When the reaction CoCp(CO)2 → Co(C5H5)(CO)* + CO* (CoCp(CO)2 = dicarbonyl(cyclopentadienyl)cobalt) at a full inhibitor layer of butanethiol (bound by BuSH → C4H9S* + ½ H2; 6.1 per nm²), less one molecule per cell, on clean (111) facet of Cu (A = 1.48 nm² per cell) is calculated with rev-vdW-DF2//r2SCAN+rVV10 (remark: not checked against measurements; the top may be a constrained point on the way into the layer), the ΔE‡ relative to the separated reactants is 1.42 eV, the activation barrier from the adsorbed state is 1.84 eV and the increase in TS energy caused by the inhibitor, relative to the uninhibited surface, each at its best site is 2.02 eV.

When the reaction [C4H7O2]* + Mo(CO)6 → [C4H7O2]Mo(CO)5* + CO at a full inhibitor layer of butanoic acid (bound by nPrCOOH → C4H7O2* + ½ H2; 5.6 per nm²) on clean TiN(100) (A = 1.78 nm² per cell) is calculated with optB88-vdW//r2SCAN+rVV10 (remark: not checked against measurements; from a constrained structure, not a true saddle), the ΔE‡ relative to the separated reactants is 5.71 eV and the activation barrier from the adsorbed state is 6.32 eV.

When the reaction Hf(NMe2)4 → Hf(NMe2)3* + NMe2* (Hf(NMe2)4 = tetrakis(dimethylamido)hafnium) at a full inhibitor layer of aniline (bound by aniline → C6H6N* + H*; 3.6 per nm²), less one molecule per cell, on unpassivated (111)-oriented CoSi2 with a terminal Si-Co-Si trilayer (A = 1.10 nm² per cell) is calculated with r2SCAN+rVV10 (remark: not checked against measurements; from a constrained structure, not a true saddle), the ΔE‡ relative to the separated reactants is 1.46 eV, the activation barrier from the adsorbed state is 2.42 eV and the increase in TS energy caused by the inhibitor, relative to the uninhibited surface, each at its best site is 4.77 eV.

When the reaction C4H10O3P* + H2O → BuPO3H2 + OH* at a full inhibitor layer of butylphosphonic acid (bound by BuPO3H2 → PC4H10O3* + H*; 3.8 per nm²) on clean C54-TiSi2(001) (A = 1.57 nm² per cell) is calculated with r2SCAN+rVV10 (remark: this method missed its lab check on layers' densities and losses; the saddle may be that of another motion; the slab has a lower form), the ΔE‡ relative to the separated reactants is 0.01 eV.

We ran optB88-vdW//r2SCAN+rVV10 on the reaction Ru(tmm)(CO)3 → C7H5O3Ru* + H* (by C-H scission; Ru(tmm)(CO)3 = tricarbonyl(trimethylenemethane)ruthenium) at a full inhibitor layer of 1,3-diisopropylimidazol-2-ylidene (bound by IiPr → C9H15N2* + ½ H2; 1.9 per nm²), less one molecule per cell, on clean (0001) facet of Ru (A = 1.57 nm² per cell) (remark: not checked against measurements; other bonds change too) and found that its ΔE‡ relative to the separated reactants is -3.08 eV, its activation barrier from the adsorbed state is 0.08 eV, its increase in TS energy caused by the inhibitor, relative to the uninhibited surface, each at its best site is -0.36 eV and its reaction energy with the products still adsorbed, referenced to the separated reactants is -3.81 eV.

When the reaction MoOCl4 → MoOCl3* + Cl* (opening one of the surface's Si-Si bonds) on Si(100)-(2×1), with one H on each dimer atom (1.18 nm² cell) is calculated with HSE06-D3(BJ)//r2SCAN+rVV10 (remark: r2SCAN+rVV10 missed its lab check on barriers; a higher saddle may lie on the way; a spin crossing wasn't calculated; an unconfirmed saddle; its electronic state is in doubt; the path was followed in a higher electronic state), the ΔE‡ relative to the separated reactants is -0.15 eV.

When the reaction O-[C3H9Si]* + Hf(NMe2)4 → O-Hf(NMe2)3* + [C3H9Si]NMe2 (Hf(NMe2)4 = tetrakis(dimethylamido)hafnium) at a full inhibitor layer of (dimethylamino)trimethylsilane (bound by SiMe3(NMe2) + H* → SiC3H9* + C2H7N; 3.3 per nm²), less one molecule per cell, on Si0.5Ge0.5(100), with OH on each dimer's Si and H on its Ge, on alternate sides of the row (1.22 nm² cell) is calculated with rev-vdW-DF2//r2SCAN+rVV10 (remark: not checked against measurements; from a constrained structure, not a true saddle; one random arrangement of the alloy), the ΔE‡ relative to the separated reactants is 1.69 eV and the activation barrier from the adsorbed state is 2.33 eV.

When the reaction [C9H21NO3Si]H* + HfCl4 → [C9H21NO3Si]HfCl3* + HCl at a full inhibitor layer of (3-aminopropyl)triethoxysilane (bound by APTES → SiC9H22NO3* + H*; 1.7 per nm²) on amorphous Si3N4 surface with 4.3 NH2 nm⁻² and 4.3 NH nm⁻² (A = 1.16 nm² per cell) is calculated with ωB97M-V//r2SCAN+rVV10 (remark: not checked against measurements; from a constrained structure, not a true saddle; its edge-sharing tetrahedra may be unusually reactive; one patch of a glass that a learned potential made; the products lie above the transition state; the reference layer relaxed to a lower form; the slab has a lower form), the ΔE‡ relative to the separated reactants is -0.09 eV.

We ran rev-vdW-DF2//r2SCAN+rVV10 on the reaction HfCp2Cl2 → Hf(C5H5)2Cl* + Cl* (HfCp2Cl2 = dichlorobis(cyclopentadienyl)hafnium) on clean (0001) facet of Co (A = 0.84 nm² per cell) (remark: r2SCAN+rVV10 missed its lab check on barriers; a higher saddle may lie on the way; crowded by its periodic images) and found that its ΔE‡ relative to the separated reactants is -1.59 eV.

We ran RPBE//r2SCAN+rVV10 on the reaction RuO4 → Ru* + O* + O* + O* + O* (in which further bonds part too) on clean (110) facet of Ta (A = 1.23 nm² per cell) (remark: r2SCAN+rVV10 missed its lab check on barriers; a higher saddle may lie on the way; a structure isn't fully relaxed; other bonds change too) and found that its ΔE‡ relative to the separated reactants is -10.86 eV and its largest barrier from a minimum on the path itself is -0.02 eV.

We ran optB88-vdW//r2SCAN+rVV10 on the reaction N-H* + Ru(EtCp)2 → N-Ru(EtCp)* + EtCpH (Ru(EtCp)2 = bis(ethylcyclopentadienyl)ruthenium) at a full inhibitor layer of (dimethylamino)trimethylsilane (bound by SiMe3(NMe2) + H* → SiC3H9* + C2H7N; 2.5 per nm²), less one molecule per cell, on amorphous Si2N2O with 1.7 NH2, 3.4 OH and 3.4 NH per nm² (1.18 nm² cell) (remark: not checked against measurements; its edge-sharing tetrahedra may be unusually reactive; one patch of a glass that a learned potential made; the slab has a lower form) and found that its ΔE‡ relative to the separated reactants is 1.73 eV, its activation barrier from the adsorbed state is 2.71 eV, its increase in TS energy caused by the inhibitor, relative to the uninhibited surface, each at its best site is 0.76 eV, its reaction energy with the products still adsorbed, referenced to the separated reactants is 1.32 eV and its ΔE_rxn (separated reactants → separated products) is 2.22 eV.

When the reaction RuEt(CO)2* + H2 → RuH(CO)2* + C2H6 on amorphous HfO2 with 6.7 OH per nm², carrying the product of O-H* + RuCpEt(CO)2 → O-RuEt(CO)2* + CpH (1.19 nm² cell) is calculated with HSE06-D3(BJ)//r2SCAN+rVV10 (remark: not checked against measurements; one patch of a glass that a learned potential made; the precursor's own reaction is doubtful), the ΔE‡ relative to the separated reactants is 0.33 eV, the largest barrier from a minimum on the path itself is 0.27 eV, the reaction energy with the products still adsorbed, referenced to the separated reactants is -0.82 eV and the ΔE_rxn (separated reactants → separated products) is -0.80 eV.

When the reaction O-H* + Ru(EtCp)2 → O-Ru(EtCp)* + EtCpH (Ru(EtCp)2 = bis(ethylcyclopentadienyl)ruthenium) at a full inhibitor layer of 3-hexyne (bound by hexyne + H* → C6H11*; 2.7 per nm²) on native oxide of molybdenum, modeled as amorphous MoO3 with 4.1 OH per nm² (A = 1.46 nm² per cell) is calculated with optB88-vdW//r2SCAN+rVV10 (remark: not checked against measurements; a higher saddle may lie on the way; a lower path may exist; from a constrained structure, not a true saddle; one patch of a glass that a learned potential made), the ΔE‡ relative to the separated reactants is 1.45 eV, the activation barrier from the adsorbed state is 2.39 eV and the increase in TS energy caused by the inhibitor, relative to the uninhibited surface, each at its best site is 1.81 eV.

When the reaction MoO2Cl2 → MoO2Cl* + Cl* at a full inhibitor layer of 3-hexyne (bound by hexyne + H* → C6H11*; 2.8 per nm²) on OH-terminated wz-CoO(0001), 5.7 bridge-bonded OH per nm², a model for cobalt's native oxide (A = 1.40 nm² per cell) is calculated with rev-vdW-DF2//r2SCAN+rVV10 (remark: not checked against measurements; from a constrained structure, not a true saddle; the top may be a constrained point on the way into the layer; this method nearly closes the oxide's gap), the ΔE‡ relative to the separated reactants is 0.94 eV and the increase in TS energy caused by the inhibitor, relative to the uninhibited surface, each at its best site is 3.01 eV.

When the reaction MoO2Cl2 → MoOCl2* + O* at a full inhibitor layer of pyridine (bound by pyridine → C5H4N* + ½ H2; 4.6 per nm²) on clean (110) facet of Mo (A = 1.54 nm² per cell) is calculated with rev-vdW-DF2//r2SCAN+rVV10 (remark: not checked against measurements; other bonds change too; the inhibitors move aside, over an unknown barrier; the top may be a constrained point on the way into the layer; the top may be too high), the ΔE‡ relative to the separated reactants is -0.39 eV and the increase in TS energy caused by the inhibitor, relative to the uninhibited surface, each at its best site is 4.25 eV.

We ran rev-vdW-DF2//r2SCAN+rVV10 on the reaction Ru(tmm)(CO)3 → C7H5O3Ru* + H* (by C-H scission; Ru(tmm)(CO)3 = tricarbonyl(trimethylenemethane)ruthenium) at a full inhibitor layer of butylphosphonic acid (bound by BuPO3H2 → PC4H10O3* + ½ H2; 4.8 per nm²) on clean (111) facet of Pt (A = 1.67 nm² per cell) (remark: not checked against measurements; from a constrained structure, not a true saddle) and found that its ΔE‡ relative to the separated reactants is 5.59 eV, its activation barrier from the adsorbed state is 5.90 eV and its increase in TS energy caused by the inhibitor, relative to the uninhibited surface, each at its best site is 7.92 eV.